DFT results

formula  system  theory  remark  result
amorphous Si3N4 surface terminated with 4.3 NH2 and 4.3 NH per nm²  etch step (*N)2(*NH)Si(NH2) + HF(g) + HF(g) → (*N)2SiF(NH2)···*NH2 + HF(g) (HF adding across the Si-N back bond (to *NH), with a second HF as the proton's relay), at the Si initially bound to N at 1.71, 1.71, 1.81 and 1.85 Å, lateral cell area 1.16 nm²  rev-vdW-DF2//r²SCAN+rVV10  not checked against measurements; its edge-sharing tetrahedra may be unusually reactive; one patch of a glass that a learned potential made; one site of one small amorphous model; other bonds change too; the surface is metastable, as it has a lower form  E(separated products) − E(separated reactants) -2.64 eV; E(adsorbed products) − E(separated reactants) -3.03 eV; desorption energy E_des of the volatile product 0.39 eV
reaction HCl* + O* → OH* + Cl* on Al/Ru-terminated RuAl(110)  -  r²SCAN+rVV10//rev-vdW-DF2  not checked against measurements; the slab's lower magnetic state isn't used  reaction energy with each species adsorbed separately -1.05 eV
the reaction CH3C(O)CHC(CH2)O* → CH3CCHC(CH2)O* + O* on Al-terminated NiAl(100)  -  optB88-vdW//rev-vdW-DF2  not checked against measurements  reaction energy with each species adsorbed separately -0.47 eV
SiH2I2* → SiH2I* + I* on the Ni-terminated δ-Ni2Si(100) surface (b < a < c setting) with 5.7 Cl/nm² preadsorbed  slab area 1.05 × 10⁻¹⁴ cm² per cell  optB88-vdW//rev-vdW-DF2  not checked against measurements; an adsorbed state may be short-lived; it may split as it lands  reaction energy with each species adsorbed separately -1.17 eV
Ta3N5 glass  reaction Ta-N + HCl → Ta-Cl + H-N of one molecule with one Ta-N bond, minimum encountered when sampling such bonds  PBE0-D3(BJ) on r²SCAN+rVV10 geometries  the same calculation in r2SCAN+rVV10 missed its lab check on reaction energies; a learned potential made the glass; the search is unsure in glasses with a metal; the attacked bond doesn't fully break  reaction energy ΔE referenced to the isolated molecule and the bare glass, negative if favorable -1.27 eV
a-SiOₓ (x = 1.5, Si44O66 model)  reaction Si-O + HCl → Si-Cl + H-O of one molecule with one Si-O bond, one bond picked for low TS energy, r = 1.66 Å, attacked Si coordination: 2 O + 2 Si, leaving O coordination: 2 Si, angle at leaving atom: 145°  rev-vdW-DF2 on r²SCAN+rVV10 geometries  the same calculation in r2SCAN+rVV10 missed its lab check on reaction energies; the glass is a bond-switching model  reaction energy ΔE referenced to the isolated molecule and the bare glass, negative if favorable -0.11 eV
CH3NCHCCH2* → CH2CCHNCH2* + H* on Al/Cu-terminated θ-CuAl2(101)  -  r²SCAN+rVV10//rev-vdW-DF2  not checked against measurements  reaction energy with each species adsorbed separately 0.74 eV
Si(100) 2×1 with both atoms of every dimer bearing one F  etch step (*Si)2SiF2 + Br(g) → (*Si)SiBrF2 + *Si• (Br• breaking the Si-Si back bond; once the site has reacted with 1 F2), periodic surface cell, 1.18 nm² in area  RPBE//r²SCAN+rVV10  not checked against measurements; the path was followed in a higher electronic state; without the halogen atom's spin-orbit coupling  ΔE from the separated reactants to the product -0.87 eV
dissociation of adsorbed CHCHCCHCHCHCC into adsorbed CHCHCCCHCHCC and H on Rh(100)  -  r²SCAN+rVV10//rev-vdW-DF2  not checked against measurements  reaction energy with each species adsorbed separately 0.26 eV
elementary step N2O* → N2* + O* on Ir(111) precovered with 1.9 cyclopentadienyl groups per nm²  slab area 1.61 × 10⁻¹⁴ cm² per cell  rev-vdW-DF2  not checked against measurements; the layer rearranges into a lower form than its reference; the layer has a lower arrangement that the search missed  reaction energy with each species adsorbed separately -2.03 eV
the reaction AlH(dmap)* → AlH* + dmap* on Ni(111)  dmap: 1-dimethylamino-2-propoxide  RPBE//rev-vdW-DF2  this method puts whole depositions too far uphill  reaction energy with each species adsorbed separately -0.05 eV
Si(001)-(2×1) with SB steps having rebonded edges and H passivation away from the reaction site  reaction Cl* + H* → HCl(g) (recombinative desorption) at the two atoms of the upper terrace's last dimer (Ge-Cl and Ge-H), slab model with a 4.73 nm² lateral cell  r²SCAN+rVV10  not checked against measurements  energy of reaction to the separated products 2.18 eV
the reaction Si(CH3)2(OC(CH3)(CHC(CH3)(O)))* → acac* + Si(CH3)2* on Pt(111)  acac: acetylacetonate  r²SCAN+rVV10//rev-vdW-DF2  not checked against measurements  reaction energy with each species adsorbed separately 0.52 eV
the reaction Al(N(CH3)2)* → Al* + N(CH3)2* on Al/Rh-terminated RhAl(110) precovered with 5.9 P per nm²  1.01 nm² cell  RPBE//rev-vdW-DF2  this method puts whole depositions too far uphill; the surface itself rearranges  reaction energy with each species adsorbed separately 0.99 eV
Mo(NH2)(PF3)* → Mo(NH)(PF3)* + H* on the Mo/N-terminated β-Mo2N(001) surface  -  optB88-vdW//rev-vdW-DF2  this method puts whole depositions too far uphill  reaction energy with each species adsorbed separately -0.01 eV
clean Si(001)-2x1  reaction Bi (adatom) + Si (top layer) → Bi (top layer) + Si (adatom) (an adatom's exchange into the top layer), slab model with a 2.36 nm² lateral cell  r²SCAN+rVV10  not checked against measurements  reaction energy -0.12 eV
the reaction Al(C2H5)Br* → AlBr* + C2H5* on Al-terminated D023-ZrAl3(110)  -  rev-vdW-DF2  this method puts whole depositions too far uphill  reaction energy with each species adsorbed separately 0.40 eV
otherwise uncovered (110) surface of InP  reaction CH3* → CH2* + H* (decomposition of an adsorbed fragment; the group's H moves to a surface P atom that is three or more bonds from its site, and its C atom bonds to a surface In atom that is two bonds from its site) at two bonded surface atoms (In-CH3 and P-H), slab model with a 1.47 nm² lateral cell  rev-vdW-DF2//r²SCAN+rVV10  not checked against measurements  reaction energy 1.83 eV; ΔE_rxn, product at the best site found 0.92 eV
OH-terminated α-cristobalite SiO2(101) with 4.9 OH nm⁻² as single silanols  reaction O-Al(NMe2)2* + H2O → O-Al(NMe2)(OH)* + HNMe2 (co-reactant's ligand exchange; following O-H* + Al(NMe2)3 → O-Al(NMe2)2* + HNMe2; the grafted Al is bonded to one O and one OH of the surface), simulation box cross-sectional area: 1.63 nm2  HSE06-D3(BJ)//r²SCAN+rVV10 with a ωB97M-V cluster correction  not checked against measurements  ΔE_rxn from separated reactants to products still adsorbed on the surface -1.81 eV
SiCO glass without hydrogen (carbon content 9 at.%, represented by Si42C10O64)  reaction Si-C + HCl → Si-Cl + H-C of one molecule with one Si-C bond, local geometry of one 1.97 Å bond selected for an energetically low transition state: target Si linked to 2 O and 2 C, outgoing C to 4 Si with back bonds at 84°, 104° and 129° to the reacting bond  r²SCAN+rVV10  this method missed its lab check on reaction energies; the glass is a bond-switching model  reaction energy ΔE referenced to the isolated molecule and the bare glass, negative if favorable 0.26 eV
reaction NH3* + O* → NH2* + OH* on Si/Ti-terminated C54-TiSi2(131) (axes a < b < c)  -  r²SCAN+rVV10//rev-vdW-DF2  not checked against measurements  reaction energy with each species adsorbed separately 0.84 eV
the reaction SiHI2* → SiHI* + I* on Si-terminated HfSi(210) (axes b < c < a)  -  RPBE//rev-vdW-DF2  not checked against measurements; an adsorbate has partly split  reaction energy with each species adsorbed separately -0.27 eV
amorphous Si2N2O with 1.7 NH2, 3.4 OH and 3.4 NH per nm²  etch step (*NH)(*O)SiF2 + HF(g) + H2O(g) → (*NH)SiF3 + *OH + H2O(g) (HF breaking the Si-O back bond, with H2O as the proton's relay; once the site has reacted with 1 HF), at the Si that starts bonded to F at 1.58, F at 1.60, O at 1.62 and N at 1.68 Å, whose 1.62 Å bond breaks, 1.18 nm² cell  RPBE//r²SCAN+rVV10  not checked against measurements; its edge-sharing tetrahedra may be unusually reactive; one patch of a glass that a learned potential made; one site of one small amorphous model; the surface is metastable, as it has a lower form  E(separated products) − E(separated reactants) -0.22 eV; E(adsorbed products) − E(separated reactants) -0.04 eV
adsorbed CH3CH(CH3)NC(CH2)NC(CH2)CH3 → adsorbed CH3C(CH2)NC(CH2)NC(CH3)CH3 + adsorbed H on η2-CuAl(001) with Al/Cu termination, lattice axes labelled so that b < c < a  -  optB88-vdW//rev-vdW-DF2  not checked against measurements  reaction energy with each species adsorbed separately 0.51 eV